Relaxed structures from a DFT study of interstitial Cr in HfZrO4 (P-1)

They can include metastable forms and reference structures, such as a clean host or a free molecule. Learned potentials proposed many of the starting structures, and made any amorphous part.

A periodic cell (CrHf12O48Zr12, charge -1, net moment 1 μB), relaxed in HSE06 with forces of up to 0.21 eV/Å left:
73
Lattice="-6.0065 5.1987 -5.2178 -6.0416 -5.2094 -5.2139 -3.3502 0.0228 10.493" pbc="T T T"
O -8.54 -0.867 -7.026
Zr -10.257 0.21 -6.731
Hf -7.393 -2.413 -6.316
Hf -7.333 2.806 -6.314
O -9.111 1.756 -6.039
O -10.898 -1.274 -5.321
O -6.408 1.311 -5.159
O -6.271 -3.972 -5.081
O -11.387 1.262 -5.08
O -8.116 -1.746 -4.407
O -8.107 3.485 -4.404
Hf -9.82 -2.826 -4.104
Hf -9.811 2.382 -4.116
Zr -12.027 -0.222 -3.67
Zr -6.861 -0.22 -3.729
O -8.611 0.88 -3.418
O -5.29 -1.359 -2.726
O -10.445 -1.349 -2.703
O -5.33 3.827 -2.71
O -5.833 -3.861 -2.48
O -5.78 1.32 -2.508
O -10.911 1.37 -2.477
O -7.613 -0.874 -1.811
O -2.476 -0.855 -1.787
O -7.631 4.316 -1.768
O -12.714 -0.833 -1.738
Zr -9.333 0.237 -1.518
Zr -4.212 0.195 -1.529
Zr -14.446 0.22 -1.419
Hf -6.46 -2.387 -1.079
Hf -6.431 2.814 -1.071
O -8.166 -3.465 -0.776
O -8.135 1.712 -0.781
O -3.055 1.714 -0.793
O -4.887 -1.259 -0.1
O -10.006 -1.238 -0.101
O -10.477 1.272 0.113
O -5.35 1.256 0.13
O -12.357 -1.733 0.831
O -7.182 -1.717 0.824
O -7.13 3.439 0.854
Hf -8.887 -2.799 1.133
Hf -8.908 2.39 1.13
Zr -11.188 -0.208 1.513
Zr -0.903 -0.238 1.55
Zr -6.025 -0.198 1.559
O -7.739 -4.345 1.843
O -12.919 0.848 1.832
O -7.76 0.851 1.819
O -2.624 0.872 1.842
O -9.653 -1.353 2.486
O -4.455 -1.322 2.537
O -9.412 3.816 2.623
O -10.178 1.402 2.687
O -9.975 -3.835 2.825
O -4.948 1.358 2.756
O -6.857 -0.906 3.457
Zr -8.652 0.201 3.65
Zr -3.379 0.216 3.76
Hf -5.515 -2.339 4.213
Hf -5.517 2.849 4.166
O -7.274 1.76 4.414
O -7.271 -3.453 4.479
O -9.214 -1.342 5.128
O -3.823 -1.314 5.195
O -9.115 3.948 5.195
Cr -6.783 0.016 5.256
O -4.379 1.363 5.397
O -6.313 -1.731 6.106
Hf -8.069 2.363 6.312
Hf -8.069 -2.824 6.357
Zr -4.932 -0.182 6.881
O -6.73 0.926 7.063

A periodic cell (CrHf12O48Zr12, charge -2, net moment 2 μB), relaxed in HSE06 with forces of up to 0.10 eV/Å left:
73
Lattice="-6.0065 5.1987 -5.2178 -6.0416 -5.2094 -5.2139 -3.3502 0.0228 10.493" pbc="T T T"
O -8.526 -0.897 -6.98
Zr -10.252 0.171 -6.702
Hf -7.367 2.808 -6.339
Hf -7.326 -2.379 -6.245
O -9.155 1.775 -6.058
O -10.909 -1.276 -5.283
O -6.503 1.368 -5.17
O -6.291 -3.986 -5.069
O -11.395 1.261 -5.05
O -8.073 -1.736 -4.381
O -8.138 3.502 -4.411
Hf -9.782 -2.805 -4.068
Hf -9.816 2.387 -4.1
Zr -6.82 -0.17 -3.671
Zr -12.051 -0.215 -3.643
O -8.635 0.931 -3.359
O -5.269 -1.415 -2.666
O -10.455 -1.338 -2.677
O -5.362 3.818 -2.691
O -5.837 -3.903 -2.443
O -5.824 1.337 -2.375
O -10.952 1.362 -2.444
O -7.625 -0.881 -1.751
O -2.486 -0.8 -1.758
O -7.655 4.303 -1.759
O -12.721 -0.79 -1.732
Zr -9.335 0.227 -1.493
Zr -14.502 0.198 -1.445
Zr -4.209 0.258 -1.446
Hf -6.454 -2.382 -1.044
Hf -6.443 2.82 -1.034
O -8.169 -3.477 -0.752
O -8.165 1.729 -0.744
O -3.014 1.74 -0.735
O -9.99 -1.265 -0.06
O -4.91 -1.236 -0.063
O -10.482 1.242 0.139
O -5.325 1.294 0.192
O -12.326 -1.745 0.854
O -7.196 -1.734 0.862
O -7.193 3.487 0.864
Hf -8.927 -2.806 1.149
Hf -8.934 2.373 1.146
Zr -11.146 -0.256 1.571
Zr -0.905 -0.268 1.55
Zr -6.022 -0.207 1.59
O -7.759 -4.327 1.85
O -7.716 0.895 1.827
O -12.91 0.744 1.871
O -2.6 0.884 1.867
O -4.438 -1.341 2.541
O -9.591 -1.352 2.558
O -9.472 3.831 2.594
O -10.117 1.374 2.713
O -10.012 -3.826 2.828
O -4.908 1.354 2.791
O -6.74 -0.888 3.487
Zr -3.345 0.23 3.761
Zr -8.495 0.265 3.766
Hf -5.571 -2.401 4.2
Hf -5.57 2.842 4.194
O -7.364 1.947 4.321
O -7.31 -3.482 4.492
O -3.992 -1.271 5.139
O -9.059 -1.319 5.206
O -9.156 3.964 5.179
O -4.434 1.3 5.38
Cr -7.544 -0.362 6.136
O -6.234 -1.918 6.205
Hf -8.105 2.315 6.268
Hf -8.049 -2.953 6.41
Zr -5.052 -0.187 6.84
O -6.731 1.051 7.17

A periodic cell (CrHf12O48Zr12, charge -3, net moment 1 μB), relaxed in HSE06 with forces of up to 0.10 eV/Å left:
73
Lattice="-6.0065 5.1987 -5.2178 -6.0416 -5.2094 -5.2139 -3.3502 0.0228 10.493" pbc="T T T"
O -8.53 -0.881 -6.998
Zr -10.268 0.168 -6.724
Hf -7.365 2.798 -6.358
Hf -7.367 -2.394 -6.25
O -9.167 1.781 -6.086
O -10.919 -1.271 -5.298
O -6.495 1.341 -5.2
O -6.308 -4.001 -5.093
O -11.409 1.25 -5.072
O -8.085 -1.739 -4.386
O -8.132 3.471 -4.417
Hf -9.796 -2.841 -4.127
Hf -9.836 2.398 -4.129
Zr -12.058 -0.223 -3.665
Zr -6.838 -0.169 -3.671
Zr -6.917 4.911 -3.682
O -8.675 0.911 -3.39
O -5.322 -1.492 -2.688
O -10.47 -1.349 -2.697
O -5.352 3.83 -2.704
O -5.859 -3.938 -2.46
O -10.97 1.367 -2.462
O -5.944 1.393 -2.43
O -7.639 -0.871 -1.753
O -12.727 -0.779 -1.755
O -2.431 -0.794 -1.757
O -7.667 4.297 -1.777
Zr -4.233 0.199 -1.618
Zr -14.521 0.19 -1.473
Zr -9.347 0.234 -1.513
Hf -6.469 -2.391 -1.052
Hf -6.444 2.81 -1.048
O -8.181 -3.488 -0.765
O -8.198 1.738 -0.761
O -3.031 1.774 -0.755
O -9.989 -1.259 -0.078
O -4.94 -1.278 -0.056
O -10.505 1.247 0.13
O -5.401 1.312 0.175
O -12.329 -1.716 0.81
O -7.226 -1.735 0.846
O -7.214 3.495 0.856
Hf -8.944 -2.81 1.138
Hf -8.937 2.367 1.135
Zr -6.026 -0.203 1.542
Zr -11.146 -0.252 1.562
O -7.765 -4.326 1.829
O -7.734 0.881 1.816
O -2.606 0.869 1.85
O -12.907 0.761 1.856
O -4.445 -1.341 2.524
O -9.599 -1.352 2.552
O -9.475 3.831 2.565
O -10.103 1.363 2.706
O -10.014 -3.826 2.805
O -4.918 1.341 2.765
O -6.745 -0.897 3.453
Zr -3.354 0.225 3.74
Zr -8.458 0.259 3.806
Hf -5.588 -2.398 4.181
Hf -5.564 2.854 4.162
O -7.373 1.977 4.259
O -7.327 -3.486 4.465
O -4.017 -1.269 5.119
O -9.06 -1.317 5.213
O -9.159 3.951 5.158
O -4.452 1.311 5.347
O -6.272 -1.9 6.175
Hf -8.09 2.292 6.232
Cr -7.596 -0.372 6.301
Hf -8.08 -2.968 6.383
Zr -5.097 -0.181 6.812
O -6.673 1.138 7.164

A periodic cell (CrHf12O48Zr12, charge -4), relaxed in HSE06:
73
Lattice="-6.0065 5.1987 -5.2178 -6.0416 -5.2094 -5.2139 -3.3502 0.0228 10.493" pbc="T T T"
O -8.531 -0.883 -6.982
Zr -10.263 0.169 -6.711
Hf -7.357 2.795 -6.365
Hf -7.363 -2.399 -6.261
O -9.171 1.783 -6.082
O -10.912 -1.26 -5.291
O -6.503 1.346 -5.189
O -6.331 -4.01 -5.087
O -11.413 1.263 -5.064
O -8.08 -1.74 -4.395
O -8.137 3.462 -4.4
Hf -4.738 -3.021 -4.093
Hf -9.798 -2.838 -4.129
Hf -9.853 2.411 -4.11
Zr -6.821 -0.152 -3.693
Zr -6.929 4.9 -3.672
Zr -12.052 -0.204 -3.647
O -8.684 0.915 -3.402
O -5.293 -1.476 -2.717
O -10.471 -1.345 -2.695
O -5.36 3.826 -2.691
O -5.866 -3.938 -2.458
O -10.963 1.418 -2.439
O -5.957 1.401 -2.43
O -7.646 -0.869 -1.803
O -7.676 4.295 -1.772
O -12.723 -0.765 -1.744
O -2.398 -0.772 -1.695
Zr -4.202 0.193 -1.705
Zr -14.538 0.188 -1.472
Zr -9.364 0.269 -1.511
Hf -6.484 -2.376 -1.082
Hf -6.442 2.816 -1.037
O -8.166 -3.503 -0.78
O -3.037 1.772 -0.764
O -8.178 1.728 -0.746
O -4.932 -1.272 -0.089
O -9.99 -1.24 -0.087
O -10.5 1.253 0.145
O -5.382 1.326 0.161
O -7.256 -1.699 0.73
O -12.327 -1.719 0.813
O -7.196 3.505 0.869
Hf -8.936 -2.804 1.136
Hf -8.934 2.367 1.159
Zr -6.028 -0.216 1.491
Zr -11.134 -0.244 1.566
O -7.75 -4.303 1.841
O -7.702 0.898 1.822
O -12.929 0.715 1.866
O -2.615 0.875 1.853
O -9.617 -1.356 2.548
O -4.452 -1.288 2.53
O -9.464 3.825 2.576
O -10.085 1.346 2.72
O -10.003 -3.822 2.808
O -4.942 1.342 2.769
O -6.888 -1.09 3.193
Zr -8.343 0.214 3.841
Zr -3.382 0.224 3.75
Hf -5.561 2.857 4.17
Hf -5.66 -2.287 4.277
O -7.392 1.997 4.25
O -7.339 -3.501 4.505
O -3.957 -1.298 5.148
O -9.048 -1.337 5.22
O -9.159 3.95 5.173
O -4.409 1.357 5.343
Hf -8.102 2.277 6.235
O -6.258 -2.012 6.295
Cr -7.556 -0.407 6.338
Zr -5.159 -0.198 6.775
O -6.662 1.167 7.16

A periodic cell (CrHf12O48Zr12, net moment 4 μB), relaxed in HSE06:
73
Lattice="-6.0065 5.1987 -5.2178 -6.0416 -5.2094 -5.2139 -3.3502 0.0228 10.493" pbc="T T T"
O -8.53 -0.867 -7.02
Zr -10.248 0.216 -6.724
Hf -7.386 -2.412 -6.306
Hf -7.324 2.796 -6.297
O -9.085 1.746 -6.026
O -10.908 -1.276 -5.32
O -6.267 -3.965 -5.091
O -11.376 1.264 -5.08
O -6.317 1.282 -5.123
O -8.121 -1.75 -4.402
O -8.083 3.469 -4.391
Hf -9.83 -2.823 -4.114
Hf -9.801 2.385 -4.118
Zr -12.036 -0.228 -3.676
Zr -6.902 -0.232 -3.715
O -8.622 0.863 -3.417
O -10.451 -1.357 -2.705
O -5.303 -1.349 -2.731
O -5.325 3.853 -2.706
O -5.827 -3.854 -2.477
O -10.917 1.345 -2.48
O -5.778 1.34 -2.504
O -7.614 -0.874 -1.798
O -2.466 -0.858 -1.779
O -7.62 4.334 -1.769
O -12.717 -0.84 -1.739
Zr -9.332 0.216 -1.51
Zr -4.219 0.192 -1.517
Zr -14.449 0.217 -1.435
Hf -6.448 -2.388 -1.069
Hf -6.442 2.812 -1.068
O -8.157 -3.461 -0.78
O -8.16 1.728 -0.795
O -3.059 1.72 -0.812
O -4.878 -1.261 -0.099
O -10.011 -1.246 -0.091
O -10.488 1.275 0.111
O -5.358 1.26 0.13
O -7.177 -1.722 0.843
O -7.157 3.451 0.84
O -12.349 -1.742 0.854
Hf -8.892 -2.799 1.123
Hf -8.918 2.401 1.111
Zr -11.185 -0.206 1.528
Zr -6.017 -0.193 1.548
Zr -0.904 -0.218 1.542
O -7.748 -4.345 1.837
O -12.917 0.852 1.832
O -7.77 0.856 1.81
O -2.622 0.873 1.829
O -9.634 -1.358 2.498
O -4.458 -1.341 2.535
O -9.404 3.816 2.617
O -10.188 1.404 2.69
O -9.994 -3.83 2.812
O -4.933 1.347 2.762
O -6.775 -0.86 3.494
Zr -8.658 0.213 3.624
Zr -3.334 0.231 3.746
Hf -5.518 -2.42 4.17
Hf -5.519 2.842 4.168
O -7.268 1.755 4.444
O -7.279 -3.446 4.457
O -9.207 -1.306 5.141
O -3.918 -1.284 5.154
O -9.105 3.946 5.196
Cr -6.793 0.011 5.262
O -4.38 1.328 5.384
O -6.319 -1.732 6.08
Hf -8.067 -2.821 6.356
Hf -8.068 2.442 6.354
Zr -4.928 -0.192 6.901
O -6.811 0.881 7.03

A periodic cell (CrHf12O48Zr12, charge -1, net moment 3 μB), relaxed in HSE06:
73
Lattice="-6.0065 5.1987 -5.2178 -6.0416 -5.2094 -5.2139 -3.3502 0.0228 10.493" pbc="T T T"
O -8.54 -0.872 -7.027
Zr -10.254 0.208 -6.73
Hf -7.396 -2.415 -6.316
Hf -7.338 2.807 -6.314
O -9.111 1.754 -6.038
O -10.9 -1.275 -5.321
O -6.408 1.309 -5.154
O -6.274 -3.976 -5.084
O -11.385 1.262 -5.079
O -8.122 -1.744 -4.407
O -8.107 3.487 -4.405
Hf -9.821 -2.827 -4.106
Hf -9.811 2.386 -4.116
Zr -12.03 -0.22 -3.67
Zr -6.874 -0.223 -3.728
O -8.615 0.881 -3.418
O -5.295 -1.358 -2.728
O -10.447 -1.35 -2.704
O -5.331 3.824 -2.711
O -5.831 -3.862 -2.478
O -5.777 1.314 -2.513
O -10.911 1.373 -2.475
O -7.616 -0.877 -1.813
O -2.478 -0.857 -1.796
O -7.627 4.316 -1.768
O -12.715 -0.835 -1.74
Zr -9.335 0.238 -1.515
Zr -4.21 0.192 -1.524
Zr -14.447 0.219 -1.422
Hf -6.458 -2.384 -1.077
Hf -6.432 2.811 -1.07
Hf -11.556 -2.358 -1.046
O -8.157 -3.467 -0.776
O -8.135 1.71 -0.782
O -3.056 1.711 -0.794
O -4.884 -1.261 -0.099
O -10.003 -1.234 -0.098
O -10.477 1.276 0.117
O -5.352 1.258 0.13
O -12.354 -1.734 0.832
O -7.18 -1.713 0.824
O -7.13 3.442 0.853
Hf -8.882 -2.796 1.134
Hf -8.904 2.39 1.129
Zr -11.187 -0.207 1.515
Zr -0.902 -0.239 1.547
Zr -6.026 -0.195 1.554
O -7.738 -4.339 1.844
O -12.918 0.847 1.833
O -7.758 0.854 1.826
O -2.62 0.875 1.844
O -9.649 -1.352 2.491
O -4.458 -1.315 2.543
O -9.421 3.82 2.616
O -10.171 1.4 2.691
O -9.98 -3.837 2.819
O -4.942 1.357 2.759
O -6.858 -0.913 3.455
Zr -8.642 0.201 3.666
Zr -3.365 0.221 3.76
Hf -5.522 -2.337 4.219
O -7.273 1.765 4.409
O -7.274 -3.453 4.479
O -9.223 -1.345 5.131
O -3.825 -1.311 5.187
O -9.115 3.944 5.19
Cr -6.79 0.012 5.259
O -4.365 1.368 5.394
O -6.315 -1.74 6.113
Hf -8.063 2.36 6.306
Hf -8.072 -2.829 6.356
Zr -4.943 -0.18 6.858
O -6.729 0.933 7.067

A periodic cell (CrHf12O48Zr12, charge +6), relaxed in DD-RSH-CAM with forces of up to 0.19 eV/Å left:
73
Lattice="-6.0065 5.1987 -5.2178 -6.0416 -5.2094 -5.2139 -3.3502 0.0228 10.493" pbc="T T T"
O -8.579 -0.811 -7.106
Zr -10.37 0.027 -6.675
Hf -7.472 -2.381 -6.366
O -9.127 1.844 -6.33
Hf -6.943 2.962 -5.984
O -10.941 -1.323 -5.296
O -6.384 -3.952 -5.176
O -11.261 1.257 -5.1
O -6.203 1.293 -5.142
O -8.129 -1.73 -4.478
O -8.086 3.536 -4.492
Hf -5.046 -2.784 -4.272
Hf -9.828 -2.837 -4.106
Hf -9.851 2.461 -4.077
Zr -12.01 -0.214 -3.66
Zr -6.988 -0.211 -3.696
O -8.617 0.937 -3.477
O -5.352 -1.393 -2.736
O -10.454 -1.346 -2.717
O -5.302 3.831 -2.652
O -5.816 -3.909 -2.523
O -5.748 1.303 -2.5
O -10.891 1.356 -2.475
O -2.537 -1.282 -1.934
O -12.725 -0.852 -1.763
O -7.646 -0.89 -1.846
O -7.672 4.268 -1.816
Zr -9.338 0.184 -1.521
Zr -4.309 0.196 -1.495
Zr -14.385 0.279 -1.501
Hf -6.463 -2.393 -1.072
Hf -6.458 2.772 -1.083
O -8.168 1.712 -0.762
O -3.069 1.657 -0.827
O -8.121 -3.521 -0.73
O -9.991 -1.305 -0.115
O -4.875 -1.276 -0.105
O -10.474 1.226 0.139
O -5.386 1.245 0.134
O -7.188 -1.658 0.804
O -7.191 3.528 0.783
O -12.277 -1.746 0.869
Hf -8.835 2.478 1.034
Hf -8.849 -2.788 1.098
Zr -11.044 -0.349 1.446
Zr -6.026 -0.18 1.546
Zr -0.916 -0.172 1.631
O -7.653 -4.232 1.909
O -2.596 0.91 1.879
O -12.878 1.075 1.883
O -7.902 0.91 1.963
O -9.588 -1.267 2.528
O -4.483 -1.341 2.512
O -10.508 1.717 2.629
Cr -12.025 2.336 2.588
O -9.46 3.954 2.648
O -10.034 -3.825 2.73
O -4.926 1.337 2.744
O -6.691 -0.89 3.568
Zr -3.333 0.237 3.726
Zr -8.294 0.148 3.811
Hf -5.509 -2.49 4.144
Hf -5.535 2.809 4.121
O -7.246 1.734 4.538
O -7.288 -3.408 4.584
O -9.204 -1.248 5.131
O -4.098 -1.28 5.19
O -8.916 4.061 5.333
O -4.399 1.284 5.352
O -6.268 -1.927 6.383
Hf -7.884 2.348 6.444
Zr -4.958 -0.061 6.79
O -6.755 0.781 7.126

A periodic cell (CrHf12O48Zr12, charge +5, net moment 1 μB), relaxed in DD-RSH-CAM with forces of up to 0.22 eV/Å left:
73
Lattice="-6.0065 5.1987 -5.2178 -6.0416 -5.2094 -5.2139 -3.3502 0.0228 10.493" pbc="T T T"
O -8.579 -0.811 -7.059
Zr -10.371 0.04 -6.712
Hf -7.457 -2.376 -6.357
O -9.209 1.925 -6.329
O -10.939 -1.321 -5.304
O -6.387 -3.978 -5.184
O -11.276 1.249 -5.107
O -6.201 1.281 -5.142
O -8.105 -1.753 -4.452
O -8.059 3.474 -4.473
Hf -5.038 -2.839 -4.268
Hf -9.823 -2.835 -4.106
Hf -9.843 2.451 -4.086
Zr -12.014 -0.225 -3.673
Zr -6.967 -0.213 -3.691
O -8.618 0.907 -3.488
O -5.304 -1.437 -2.716
O -10.449 -1.35 -2.717
O -5.316 3.817 -2.659
O -5.845 -3.926 -2.529
O -5.737 1.281 -2.495
O -10.887 1.358 -2.482
O -2.427 -1.116 -1.877
O -7.624 -0.885 -1.839
O -12.707 -0.838 -1.759
O -7.67 4.268 -1.802
Zr -9.338 0.184 -1.52
Zr -4.251 0.181 -1.499
Zr -14.38 0.275 -1.512
Hf -6.454 -2.397 -1.066
Hf -6.456 2.756 -1.072
O -8.17 1.705 -0.763
O -3.067 1.683 -0.827
O -8.135 -3.502 -0.744
O -9.996 -1.282 -0.105
O -4.873 -1.27 -0.089
O -10.479 1.244 0.12
O -5.373 1.244 0.14
O -7.186 -1.662 0.809
O -7.191 3.503 0.794
O -12.275 -1.751 0.885
Hf -8.867 -2.772 1.1
Hf -8.867 2.461 1.057
Zr -11.085 -0.296 1.479
Zr -6.023 -0.18 1.548
Zr -0.932 -0.206 1.616
O -12.866 0.989 1.841
O -7.658 -4.24 1.884
O -2.614 0.878 1.863
O -7.894 0.9 1.954
O -9.6 -1.255 2.541
O -4.478 -1.346 2.515
O -10.528 1.692 2.645
Cr -12.116 2.403 2.597
O -9.406 3.944 2.616
O -10.02 -3.814 2.729
O -4.922 1.34 2.754
O -6.696 -0.877 3.56
Zr -3.333 0.237 3.736
Zr -8.316 0.15 3.806
Hf -5.512 -2.48 4.138
Hf -5.53 2.815 4.14
Hf -10.296 2.981 4.442
O -7.297 -3.393 4.549
O -7.253 1.747 4.519
O -9.188 -1.263 5.147
O -4.106 -1.273 5.195
O -8.919 4.049 5.306
O -4.399 1.294 5.358
O -6.314 -1.885 6.384
Hf -7.896 2.35 6.432
Zr -4.962 -0.072 6.818
O -6.756 0.799 7.109

A periodic cell (CrHf12O48Zr12, charge +4, net moment 2 μB), relaxed in DD-RSH-CAM with forces of up to 0.20 eV/Å left:
73
Lattice="-6.0065 5.1987 -5.2178 -6.0416 -5.2094 -5.2139 -3.3502 0.0228 10.493" pbc="T T T"
O -8.574 -0.843 -7.062
Zr -10.342 0.082 -6.712
Hf -7.446 -2.383 -6.354
O -9.14 1.877 -6.252
Hf -7.019 2.932 -6.041
O -10.929 -1.31 -5.3
O -6.364 -3.976 -5.176
O -11.3 1.249 -5.104
O -6.199 1.276 -5.123
O -8.098 -1.751 -4.445
O -8.056 3.482 -4.419
Hf -4.985 -2.833 -4.278
Hf -9.821 -2.831 -4.104
Hf -9.832 2.435 -4.109
Zr -12.021 -0.225 -3.672
Zr -6.953 -0.22 -3.684
O -8.617 0.897 -3.469
O -5.299 -1.429 -2.721
O -10.451 -1.348 -2.711
O -5.311 3.824 -2.658
O -5.842 -3.91 -2.521
O -5.742 1.29 -2.484
O -10.896 1.36 -2.482
O -2.43 -1.064 -1.861
O -7.623 -0.881 -1.829
O -12.719 -0.84 -1.759
O -7.652 4.29 -1.781
Zr -9.344 0.197 -1.518
Zr -4.232 0.18 -1.503
Zr -14.409 0.257 -1.519
Hf -6.455 -2.397 -1.07
Hf -6.452 2.769 -1.06
O -8.148 -3.489 -0.752
O -8.169 1.711 -0.762
O -3.06 1.682 -0.813
O -10.004 -1.279 -0.102
O -4.878 -1.271 -0.094
O -10.481 1.246 0.116
O -5.365 1.247 0.143
O -7.186 -1.674 0.817
O -7.184 3.487 0.812
O -12.286 -1.75 0.871
Hf -8.877 -2.78 1.097
Hf -8.878 2.453 1.07
Zr -11.108 -0.29 1.487
Zr -6.02 -0.186 1.55
Zr -0.911 -0.198 1.621
O -12.883 0.95 1.836
O -7.684 -4.266 1.862
O -7.873 0.89 1.936
O -2.607 0.882 1.862
O -9.598 -1.26 2.533
O -4.477 -1.347 2.509
O -10.462 1.658 2.647
Cr -12.076 2.401 2.581
O -9.428 3.938 2.606
O -10.033 -3.812 2.727
O -4.92 1.342 2.751
O -6.704 -0.861 3.553
Zr -3.331 0.237 3.734
Zr -8.335 0.165 3.792
Hf -5.536 2.815 4.14
Hf -5.528 -2.463 4.152
O -7.314 -3.397 4.496
O -7.263 1.75 4.508
O -9.18 -1.265 5.14
O -4.077 -1.269 5.182
O -8.957 4.029 5.295
O -4.412 1.291 5.353
O -6.311 -1.846 6.315
Hf -7.916 2.363 6.428
Zr -4.995 -0.096 6.805
O -6.768 0.826 7.108

A periodic cell (CrHf12O48Zr12, charge +3, net moment 3 μB), relaxed in DD-RSH-CAM with forces of up to 0.18 eV/Å left:
73
Lattice="-6.0065 5.1987 -5.2178 -6.0416 -5.2094 -5.2139 -3.3502 0.0228 10.493" pbc="T T T"
O -8.593 -0.878 -7.075
Zr -10.323 0.112 -6.707
Hf -7.441 -2.383 -6.363
O -9.062 1.779 -6.11
Hf -7.061 2.864 -6.055
O -10.928 -1.302 -5.3
O -6.356 -3.98 -5.183
O -11.327 1.25 -5.099
O -6.175 1.266 -5.091
O -8.094 -1.74 -4.441
O -8.051 3.473 -4.397
Hf -9.816 -2.829 -4.1
Hf -9.816 2.409 -4.118
Zr -12.035 -0.228 -3.669
Zr -6.939 -0.227 -3.677
O -8.592 0.885 -3.437
O -5.175 -1.48 -2.715
O -10.451 -1.349 -2.706
O -5.316 3.818 -2.663
O -5.857 -3.913 -2.511
O -10.883 1.349 -2.478
O -5.739 1.28 -2.469
O -2.448 -1.017 -1.833
O -12.743 -0.858 -1.777
O -7.579 -0.891 -1.833
O -7.643 4.293 -1.781
Zr -14.444 0.238 -1.529
Zr -9.334 0.206 -1.51
Zr -4.225 0.198 -1.483
Hf -6.445 -2.415 -1.058
Hf -6.456 2.774 -1.05
O -8.16 -3.476 -0.755
O -8.163 1.699 -0.753
O -3.054 1.693 -0.799
O -10.007 -1.26 -0.1
O -4.877 -1.274 -0.091
O -10.48 1.264 0.118
O -5.354 1.251 0.154
O -7.192 -1.684 0.817
O -7.19 3.478 0.82
O -12.296 -1.719 0.854
Hf -8.896 -2.77 1.103
Hf -8.913 2.441 1.093
Zr -11.131 -0.228 1.511
Zr -6.022 -0.198 1.553
Zr -0.895 -0.21 1.602
O -7.709 -4.28 1.843
O -12.917 0.956 1.848
O -7.845 0.893 1.916
O -2.598 0.883 1.853
O -9.609 -1.254 2.529
O -4.478 -1.343 2.514
Cr -12.212 2.522 2.636
O -9.466 3.938 2.58
O -10.04 -3.808 2.724
O -10.409 1.613 2.686
O -4.912 1.349 2.754
O -6.736 -0.861 3.516
Zr -3.321 0.237 3.725
Zr -8.371 0.193 3.763
Hf -5.538 2.83 4.148
Hf -5.535 -2.426 4.164
O -7.313 -3.43 4.449
O -7.266 1.749 4.497
O -9.18 -1.267 5.132
O -4.031 -1.251 5.157
O -8.982 4.002 5.266
O -4.424 1.298 5.354
Hf -8.284 -2.828 6.167
O -6.279 -1.812 6.17
Hf -7.911 2.382 6.429
Zr -5.022 -0.113 6.774
O -6.762 0.861 7.12

A periodic cell (CrHf12O48Zr12, charge +2, net moment 4 μB), relaxed in DD-RSH-CAM with forces of up to 0.20 eV/Å left:
73
Lattice="-6.0065 5.1987 -5.2178 -6.0416 -5.2094 -5.2139 -3.3502 0.0228 10.493" pbc="T T T"
O -8.577 -0.893 -7.073
Zr -10.299 0.135 -6.72
Hf -7.425 -2.393 -6.361
O -9.003 1.736 -6.082
Hf -7.077 2.826 -6.104
O -10.924 -1.292 -5.308
O -6.346 -3.969 -5.167
O -11.318 1.255 -5.105
O -6.175 1.275 -5.044
O -8.099 -1.73 -4.442
O -8.041 3.472 -4.402
Hf -9.814 -2.825 -4.099
Hf -9.803 2.404 -4.125
Zr -12.032 -0.221 -3.673
Zr -6.944 -0.222 -3.675
O -8.614 0.904 -3.402
O -5.355 -1.371 -2.76
O -10.468 -1.346 -2.708
O -5.312 3.843 -2.676
O -5.828 -3.876 -2.518
O -5.752 1.325 -2.452
O -10.917 1.353 -2.462
O -2.469 -0.957 -1.81
O -12.758 -0.867 -1.778
O -7.651 -0.886 -1.814
O -7.632 4.303 -1.785
Zr -14.451 0.233 -1.514
Zr -9.354 0.226 -1.496
Zr -4.227 0.216 -1.489
Hf -6.467 -2.388 -1.08
Hf -6.455 2.79 -1.045
O -8.161 -3.485 -0.765
O -3.052 1.703 -0.792
O -8.169 1.712 -0.746
O -10.018 -1.257 -0.1
O -4.874 -1.283 -0.126
O -10.487 1.284 0.175
O -5.34 1.257 0.156
O -7.188 -1.705 0.803
O -7.189 3.485 0.828
O -12.293 -1.731 0.85
Hf -8.896 -2.789 1.101
Hf -8.89 2.4 1.13
Zr -11.122 -0.242 1.53
Zr -6.01 -0.215 1.55
Zr -0.892 -0.211 1.584
O -7.723 -4.298 1.844
O -12.896 0.905 1.822
O -2.588 0.888 1.85
O -7.727 0.888 1.87
O -9.595 -1.321 2.511
O -4.447 -1.346 2.51
Cr -12.264 2.551 2.622
O -9.516 3.891 2.581
O -10.046 -3.842 2.737
O -4.892 1.347 2.761
O -10.047 1.401 2.807
O -6.744 -0.877 3.465
Zr -8.425 0.233 3.73
Zr -3.322 0.227 3.729
Hf -5.562 -2.396 4.168
Hf -5.546 2.824 4.15
O -7.329 -3.435 4.449
O -7.272 1.745 4.489
O -9.185 -1.26 5.107
O -4.036 -1.253 5.164
O -9.002 3.993 5.243
O -4.427 1.295 5.359
O -6.343 -1.752 6.122
Hf -8.271 -2.794 6.197
Hf -7.929 2.392 6.425
Zr -5.047 -0.129 6.779
O -6.779 0.88 7.119
